Computed values

Within r2SCAN+SOC, monoclinic In5Cu2Sr (C2/m) is found to have a mean density of states in a window of roughly ±0.2 eV centred on EF of 0.291 states/eV per atom.

Within SG4, the orthorhombic Pd2B(010) surface (Pnnm) (12.7 Å film) is found to have a mean density of states in a window of roughly ±0.2 eV centred on EF of 0.303 states/eV per atom.

Within WC, cubic InCuPdHf (F-43m) is found to have a mean density of states in a window of roughly ±0.2 eV centred on EF of 0.389 states/eV per atom and an average Fermi velocity of 5.129 10⁵ m/s.

Within hybrid DFT (HSE06), the orthorhombic InHf2B2(110) surface (Cmmm) (6.1 Å film) is found to have a mean density of states in a window of roughly ±0.2 eV centred on EF of 0.344 states/eV per atom.

the monoclinic Sn4AuSb2(100) surface (C2/m) (17.8 Å film) was studied in DFT (PBEsol) (remark: doubtful), where its mean density of states in a window of roughly ±0.2 eV centred on EF equals 0.502 states/eV per atom.

Within HISS, the (100) surface of Ag8Sn3 (C2/m) (4.5 Å film) is found to have a mean density of states in a window of roughly ±0.2 eV centred on EF of 0.342 states/eV per atom.

Within hybrid DFT (HSE06), the trigonal TaHfSi2C4(11-20) surface (P3m1) (4.9 Å film) is found to have a mean density of states in a window of roughly ±0.2 eV centred on EF of 0.115 states/eV per atom.

Within BEEF-vdW, the orthorhombic Zn5Co6Hf(010) surface (Cmmm) (18.2 Å film) is found to have a mean density of states in a window of roughly ±0.2 eV centred on EF of 0.994 states/eV per atom.

Within r2SCAN+D3(BJ), monoclinic MoTa2S5Se (Cm) is found to have a mean density of states in a window of roughly ±0.2 eV centred on EF of 0.581 states/eV per atom.

the tetragonal TaLaGe(100) surface (P4/nmm) (6.1 Å film) was studied in optB88-vdW, where its mean density of states in a window of roughly ±0.2 eV centred on EF equals 1.154 states/eV per atom.

Within DFT (r2SCAN), the tetragonal ordered Ta0.375Nb0.625(110) surface (P4/mmm) (9.3 Å film) is found to have a mean density of states in a window of roughly ±0.2 eV centred on EF of 1.290 states/eV per atom.

the monoclinic Ag2Te2Se(001) surface (C2/m) (17.1 Å film) was studied in TASK, where its mean density of states in a window of roughly ±0.2 eV centred on EF equals 0.653 states/eV per atom.

the tetragonal Ag2V3(110) surface (I4/mmm) (6.4 Å film) was studied in DFT (r2SCAN), where its mean density of states in a window of roughly ±0.2 eV centred on EF equals 0.742 states/eV per atom.

Within DFT (PBEsol), a (110) film of WRu2Si (about 8 Å thick (on the ordered crystal's own axes), with Co for the outermost Ru) is found to have a mean density of states in a window of roughly ±0.2 eV centred on EF of 0.753 states/eV per atom.

Within DFT (PBEsol), tetragonal Ga3NiRh2 (P4/mmm) is found to have a mean density of states in a window of roughly ±0.2 eV centred on EF of 0.505 states/eV per atom, a VRH shear modulus G of 45.42 GPa, a Hill-averaged Young's modulus of 126.5 GPa, an elastic tensor component C11 of 241.9 GPa, an elastic tensor component C12 of 150.4 GPa and an elastic tensor component C13 of 190.9 GPa.

Within DFT (PBEsol), tetragonal AuPd8 (I4/mmm) is found to have a mean density of states in a window of roughly ±0.2 eV centred on EF of 1.981 states/eV per atom.

tetragonal NbTiGe (P4/nmm) was studied in vdW-DF3-opt2, where its mean density of states in a window of roughly ±0.2 eV centred on EF equals 0.647 states/eV per atom.

Within DFT (PBEsol), a (001) slab of Al8Rh2Fe (about 11 Å thick (on the ordered crystal's own axes)) (remark: not the ground state) is found to have a mean density of states in a window of roughly ±0.2 eV centred on EF of 0.295 states/eV per atom and a highest spin magnetic moment among all atomic sites of 0.781 μB.

Within DFT (r2SCAN), the TiNiSi-type SnPdLa(001) surface (11.9 Å film) is found to have a mean density of states in a window of roughly ±0.2 eV centred on EF of 0.450 states/eV per atom.

the cubic FeTa(110) surface (Pm-3m) (8.6 Å film) was studied in DFT (LDA), where its mean density of states in a window of roughly ±0.2 eV centred on EF equals 0.874 states/eV per atom, its near-EF spin polarization equals 23.35 %, its highest spin magnetic moment among all atomic sites equals 0.489 μB, its magnetocrystalline anisotropy energy E_MCA (positive favors an easy axis) equals 0.017 meV/atom, its magnetocrystalline anisotropy energy per unit film area (positive for an easy axis) equals 0.171 mJ/m² and its orbital moment m_orb of the most strongly magnetic element equals 0.010 μB.

Within r2SCAN+SOC, the (001) surface of Y4CTe2 (C2/m) (7.3 Å film) (remark: doubtful: the average over energy may be far from the value at the Fermi level itself, and can even change the other way) is found to have a mean density of states in a window of roughly ±0.2 eV centred on EF of 0.616 states/eV per atom.

Zr2In (C2/m) was studied in DFT (PBEsol), where its mean density of states in a window of roughly ±0.2 eV centred on EF equals 0.704 states/eV per atom, its VRH shear modulus G equals 27.60 GPa, its Hill-averaged Young's modulus equals 75.77 GPa, its Poisson's ratio (Voigt–Reuss–Hill average) equals 0.373, its polycrystalline P-wave velocity equals 4.254 km s⁻¹ and its isotropic aggregate VS equals 1.916 km s⁻¹.

the tetragonal Cu2Y2Mg(100) surface (P4/mbm) (7.6 Å film) was studied in DFT (r2SCAN) (remark: doubtful), where its mean density of states in a window of roughly ±0.2 eV centred on EF equals 0.747 states/eV per atom.

Within hybrid DFT (HSE06), tetragonal Cu2PtFe (I-4m2) is found to have a mean density of states in a window of roughly ±0.2 eV centred on EF of 0.208 states/eV per atom, a near-EF spin polarization of -5.16 % and a highest spin magnetic moment among all atomic sites of 3.486 μB.